First-principles data

Task: estimate the r²SCAN+rVV10 result for P2Se (space group P21/m).
Answer: hole effective mass mh* at 19° from the (001) normal 0.23 mₑ, m*h,b 0.49 mₑ and valence-band hole effective mass at an angle of 19° to a 0.77 mₑ